Calculated properties

| Compound | Symmetry | System | Functional | Remark | Result |
|---|---|---|---|---|---|
| (001) superlattice composed of the perovskites SrZrO₃ and BaZrO₃ | - | 1 and 1 cation planes in turn, stress-free, space group P21/m | GGA-PBEsol | not checked against measurements | lowest optical phonon frequency ω(Γ) for the 40-atom cell with no LO-TO correction 34 cm^-1; max. optical phonon freq. at Γ (40-atom cell, no NAC) 785 cm^-1 |
| polar orthorhombic (Pca21) Hf0.5Zr0.5O2 with Ca on 6.25% of the cation sites and compensating vacancies on 3.12% of the O sites | - | (111) film at 0% biaxial strain, one quasi-random Hf15Zr15Ca2O62 cell, uniform polarization reversal with the polar and spacer layers swapping roles | r²SCAN+rVV10 | not checked against measurements | energy barrier for polarization reversal 55.8 meV per formula unit; total energy change on polarization reversal with the dopant configuration frozen 44.3 meV per formula unit; spontaneous polarisation along c, taken as half the switched charge 45.0 μC/cm²; projection of the spontaneous electric polarisation onto the film normal 26.1 μC/cm² |
| S at the W(001)/TiN(001) coincidence interface | - | one solute atom per 0.80 nm², matched at 8:9 surface cells, rotated by 45°, TiN strained by -0.2% and -0.2% | r²SCAN | this method missed its lab check; an idealized interface, with no sites tried inside the TiN | Rice-Wang change in work of separation per solute atom, solute on the W fracture surface (negative if embrittling) -2.78 eV; change in the Griffith work of interfacial separation due to the solute (solute on the W fracture surface) -0.55 J/m2 |
| reaction 2 Ni(EtCp)2(g) + 3 Al(CH3)3(g) + 5/2 H2(g) → Ni2Al3(s) + 4 cyclo[C(CHCH3)CHCHCHCH](g) + 9 CH4(g) | - | - | optB88-vdW//rev-vdW-DF2 | this method missed its lab check, putting depositions too far uphill | electronic energy change of the reaction, ΔE -5.95 eV; free energy of reaction, ΔGr, at 200 °C and a partial pressure of 1 bar for each gas -8.50 eV; free energy of reaction, ΔGr, at 300 °C and a partial pressure of 1 bar for each gas -9.07 eV; free energy of reaction, ΔGr, at 400 °C and a partial pressure of 1 bar for each gas -9.61 eV |
| ZnO(0001) (wurtzite, hydroxylated, 5.6 bridging OH/nm²) | - | surface Zn atom (bonded to 3 O, and to O of the adsorbate; 1.2 Å below the adsorbate-free surface's top heavy atom; one of 2 alike) beside intact adsorbed H2O2, coverage 0.92 per nm² | HSE06 ΔSCF on r²SCAN+rVV10 geometries | the slab has an unscreened polarization field; the slab's own field lowers the top's lines by roughly 0.2 eV against the substrate's; at best metastable, as a reacted form is lower; a bond of the surface opens | XPS chemical shift of Zn 2p3/2 from the substrate component 0.19 eV |
| hydroxylated anatase TiO₂ (001) facet with 4.7 singly coordinated OH groups per nm² | - | C atom (bonded to 2 H and 2 C) of intact adsorbed Si(nPr)Cl3, coverage 0.78 per nm² | r²SCAN ΔSCF on r²SCAN+rVV10 geometries | not checked against measurements; the real surface's full reconstruction is left out | core-level C 1s binding-energy shift (relative to C bonded to 2 H and 2 C in gaseous Si(nPr)Cl3) -1.11 eV; initial-state part of the C 1s shift (relative to C bonded to 2 H and 2 C in gaseous Si(nPr)Cl3) -0.01 eV; final-state (screening) part of the C 1s shift (relative to C bonded to 2 H and 2 C in gaseous Si(nPr)Cl3) -1.10 eV |
| aqueous [Au(C₂H₇NO)₂(H₂O)]³⁺ ion | - | square planar, singlet, ligand bound by 1 alcohol OH and 2 amine N, protonated at alcohol O and coordinated alcohol O; ligand, in any protonation state: ethanolamine | B3LYP-D4/C-PCM with no outer waters | - | highest ν_harm 3745 cm^-1 |
| Cu impurity at the Sigma 3 (111) symmetric tilt boundary about [11̄0] in bcc W | - | substituting on the most open W site, one solute atom per 0.70 nm² | r²SCAN | this method missed its lab check | dopant or impurity segregation energy, bulk W substitutional site as zero (negative if trapped) -0.45 eV |
| Ir(111), with a quarter layer of O in fcc hollows (2×2) | - | Al atom (in C3H9AlN; bonded to N, and to O and 2 Ir of the surface) of reacted AlH3(NMe3) (split into C3H11AlN (on Ir and O) and H (on Ir)), coverage 0.98 per nm² | r²SCAN ΔSCF on r²SCAN+rVV10 geometries | not checked against measurements; other products may be lower | core-level Al 2p3/2 binding-energy shift (relative to Al bonded to 3 H and N in gaseous AlH3(NMe3), after adding the adsorbate-free surface's work function) 0.31 eV; initial-state part of the Al 2p3/2 shift (relative to Al bonded to 3 H and N in gaseous AlH3(NMe3), after adding the adsorbate-free surface's work function) 3.00 eV; final-state (screening) part of the Al 2p3/2 shift (relative to Al bonded to 3 H and N in gaseous AlH3(NMe3), after adding the adsorbate-free surface's work function) -2.69 eV |
| VN | No. 187 | germanium diffusion via vacancies, on V's site, paired with a vacancy of V | r²SCAN | not checked against measurements; a structure wasn't relaxed in its final electronic state | Eb(solute–vacancy), with Eb > 0 for attraction 0.54 eV |
| beta-Ga₂O₃ | - | (Mg_Ga + F_O) complex, charge +1, spin 1/2, on the O site with 3 Ga at a mean 1.91 Å and the Ga site with 6 O at a mean 2.00 Å, about C1 symmetry, nucleus: O with 3 Ga at 1.85 to 1.93 Å, 2.77 Å from the atom with the most spin | PBEsol on HSE06 geometries | - | isotropic ¹⁷O hyperfine constant A_iso -3.26 MHz; A_dip(¹⁷O) (A∥ = A_iso + 2A_dip) -9.69 MHz; ¹⁷O nuclear quadrupole coupling e²Qq/h 5.84 MHz; integrated spin magnetization in the atom's Voronoi volume 0.060 electrons |
| initially bare GaAs(110), after adsorbing 5.9 F per nm² | - | reaction 1/2 F2(g) → F(surface), 1.35 nm² cell | r²SCAN+rVV10 | this method missed its lab check on metals; a rebuilt layer, which a real surface needn't reach | mean differential reaction energy over the range from zero to this coverage -3.61 eV; average reaction energy from 4.4 per nm² to this coverage -3.84 eV |
| product adduct in the gas-phase ligand-exchange reaction of WO₂Cl₂ with Al(C₂H₅)₃ to give WO₂(C₂H₅)Cl and Al(C₂H₅)₂Cl | - | singlet | PW6B95-D3(BJ)//ωB97X-D3(BJ) | not checked against measurements | H − H(separated reactants) at 298 K -196.8 kJ/mol |
| clean Ag(111) single-crystal surface | - | ordered monolayer of the sulfonic acid C6H6O3S (R-SO3H → RSO3* + ½ H2, R = phenyl), 3.97 molecules per nm², 2 per cell | BEEF-vdW on rev-vdW-DF2 geometries | not checked against measurements | energy change per molecule on reaction of the gas with the uncoated surface (negative if energy is released) -0.82 eV; work function Φ of the uncoated substrate 4.67 eV |
| reaction Ru(hfac)2(CO)2* → Ru(hfac)(CO)2* + hfac* on Ru(0001) | - | hfac: hexafluoroacetylacetonate | harmonic transition-state theory on RPBE//rev-vdW-DF2 | the saddle is mainly another motion than the bond's breaking | base-10 logarithm of the per-site reverse rate constant in s⁻¹ at 300 °C and unit coverages -0.8; log10 γ at 300 °C, γ = reaction probability per gas-surface collision -16.6 |
| Al₇BN₈ | No. 8 | Nb_Al defect, an ordered alloy, on the 4b site with 4 N neighbours at a mean 1.90 Å | DD-RSH-CAM | - | dNN(Nb–N) at q = -4 2.11 Å; off-centre displacement of the Nb atom at charge -4 0.34 Å |
| pristine α-Al₂O₃(0001) | - | ligand transfer O* + TiF4 → O-TiF3* + F*, which hands F to a top Al atom (originally bonded to 3 O), 1.37 nm² cell | rev-vdW-DF2//r²SCAN+rVV10 | not checked against measurements; a higher saddle may lie on the way | Ea from the adsorbed state 0.08 eV; ETS − E_separated reactants -3.89 eV; reverse barrier 0.17 eV |
| amorphous In-Ga-Zn-O (In:Ga:Zn = 1:4:1) | - | O atom (bonded to 1 In and 2 Ga; 3.52 Å from the defect) at an O vacancy holding one H (charge +1; as H on metal; the missing O was bonded to 1 In and 2 Ga; nearest metals Ga at 2.0 Å, In at 2.1 Å, Ga at 2.2 Å, Ga at 3.1 Å and In at 3.6 Å) | LAK on r²SCAN geometries | such values missed their lab check; a learned potential made the glass | ¹⁷O QCC (C_Q) 4.66 MHz |
| β-Si3N4(0001) with 6.0 NH2 and 6.0 NH per nm² | - | N atom (in H5N2Si; bonded to 2 H and N) of the adsorbed product of the step N-SiH2Cl* + N2H4 → N-SiH2(NHNH2)* + HCl (earlier: SiH2Cl2 binds at N-H and loses Cl as HCl), coverage 0.67 per nm² | r²SCAN on r²SCAN+rVV10 geometries | the product may have lower forms | ground-state Bader charge of N -0.81 e; q_Bader(N) with the core hole (hole charge included) -0.90 e; Bader electrons gained by the adsorbate upon core-hole creation (overestimates the charge transfer) 0.11 |
| bilayer of GaSe-type GaInSe2 (Se-Ga-In-Se from the bottom) on ZrSe2 in AbC BaaB stacking | - | sites lettered from the bottom, anions in capitals, strained to a common lattice | optB86b-vdW | not checked against measurements; sensitive to the choice of valence shells | energy relative to AbC AccA stacking 14.79 meV per unit cell; interlayer spacing d (between the facing atomic planes) 3.154 Å |
| vacuum-separated ZrO₂ (001) slab containing 6 cation planes and constructed from the non-centrosymmetric orthorhombic structure (space group Pca2_1) | - | polar axis c, 1×2 cell, with 2 × (OH⁻ added on the positive face and H⁺ added on the negative face), doped with 1 N for O and 1 F for O per 53 Å² cell, dopants in the outermost cation layer at the polarization's positive face | r²SCAN+rVV10 | not checked against measurements; includes a lasting rearrangement of the host; sensitive to the arrangement of H; the k-mesh can miss a band edge | ionization energy (IE) of the surface toward which the polarization points 6.32 eV; ionization energy of the negative polar surface 5.91 eV; electron affinity of the positive polar surface 2.28 eV; electron affinity of the negative polar surface 1.86 eV; theoretical band gap (counting any surface states) 4.04 eV |
| zinc blende ZnO with Si on 4.17% of the cation sites and compensating vacancies on 4.17% of the cation sites | - | stress-free, one quasi-random Zn44Si2O48 cell | HSE06 on r²SCAN+rVV10 geometries | not checked against measurements | relative energy (wurtzite phase = 0) 24.5 meV per formula unit |
| Mo2C | Pbcn | Ge migration by the vacancy mechanism, on Mo's site, paired with a vacancy of Mo, axes a < c < b | r²SCAN | not checked against measurements; activation energies built on it missed their lab check | migration barrier Em (∥ [001]) 3.54 eV; upper-bound migration barrier for diffusion in the (010) plane 3.55 eV; upper bound on the 3D migration barrier 3.64 eV; highest saddle-point energy for solute jumps, relative to the most stable solute–vacancy pair 3.54 eV |
| a-InGaZnO₄ terminated by OH at an areal density of 6.9 nm⁻² | - | band of the antisymmetric Si-H stretch of SiH2 bonded to two O (one mode per cell) at the reacting site after the step O-SiH2(NEt2)* + H2O → O-SiH2(OH)* + HNEt2 (earlier: SiH2(NEt2)2 binds at O-H and loses NEt2 as HNEt2), 1.2 nm² cell | GGA-PBEsol | such values missed their lab check in r2SCAN+rVV10; one small patch, and a learned potential made the glass; the product may have lower forms | vibrational frequency in the harmonic approximation 2030 cm^-1 |
| amorphous In-Ga-Zn oxide (In:Ga:Zn = 1:3:6) | - | mean spectrum of 8 random O atoms, defect-free, quenched sample 7, 1 eV broadening, energy scale calibrated to ZnO's measured peak | r²SCAN with a full core hole | such values missed their lab check; a learned potential made the glass | O K-edge absorption onset at a cross section of 0.25 Mb 531.91 eV; O K-edge XAS centroid (528–548 eV) 538.62 eV; energy of the absorption maximum in the single-peaked O K-edge spectrum 537.1 eV |
| ordered ZnSe₀.₂₅S₀.₇₅ | No. 215 | Ir_Zn defect, an ordered alloy | r²SCAN | this charge state isn't settled | Bader charge of the Ir atom in charge state +1 0.48 e |
| uncovered (111) face of copper | - | C atom (bonded to 3 H and O; C-O 1.40 Å) of intact adsorbed Al(OMe)3, coverage 1.14 per nm² | RPBE ΔSCF on r²SCAN+rVV10 geometries | its lab check passed, but had no case like this | C 1s core-level binding energy (CLBE, Fermi-level reference, aligned to one measured peak) 285.76 eV |
| amorphous In-Ga-Zn-O (In:Ga:Zn = 10:1:1) | - | In atom (bonded to 6 O; 3.75 Å from the defect) at an O vacancy (charge 0; the missing O was bonded to 4 In; nearest metals In at 1.7 Å, In at 2.0 Å, In at 2.5 Å, In at 2.9 Å and Zn at 3.7 Å) | r²SCAN | not checked against measurements; a learned potential made the glass; with the core hole its sign may differ | initial-state In 1s core-level binding energy shift relative to the In average in the defect-free film -0.03 eV; defect-induced initial-state shift in the In 1s binding energy of the same atom 0.09 eV |
| SiH3CH3 adsorbed on Si-terminated NbSi2(10-12) precovered with 9.1 Cl per nm² | - | 1.53 nm² cell | optB88-vdW//rev-vdW-DF2 | the layer has a lower arrangement that the search missed; the search may have missed a lower arrangement of the layer; may include a further rebuilding of the surface; a rough estimate, and no saddle | energy barrier for the molecule to penetrate the adlayer, relative to the gas phase 0.74 eV |
| NiSi | No. 62 | randomly distributed Cu_Ni substitutional defects, 3.1 per 100 lattice sites, or 6% of the Ni sites | GGA-PBEsol | - | electronic density of states at the Fermi energy, N(EF) 0.28 states/(eV atom) |
| amorphous In-Ga oxide (In:Ga = 1:5) | - | Ga atom (bonded to 4 O; 3.53 Å from the defect) at interstitial H (charge +1; as a hydroxyl; nearest metals Ga at 2.3 Å, Ga at 2.5 Å, Ga at 2.6 Å, Ga at 2.7 Å and Ga at 2.9 Å) | LAK on r²SCAN geometries | such values missed their lab check; a learned potential made the glass; the sign means little, as η is near 1 | ⁷¹Ga C_Q 12.0 MHz |
| bare monoclinic HfO2(-111) | - | Al atom (bonded to O and 2 C, and to O of the surface) of intact adsorbed AlMe2(OiPr), coverage 0.76 per nm² | HSE06 ΔSCF on r²SCAN+rVV10 geometries | its lab check passed, but had no case like this; its calibration, in a metal, may not carry over | binding energy Eb of the aluminum 2p3/2 level with respect to the vacuum level of the surface without adsorbates (calibrated to one measured line) 78.22 eV |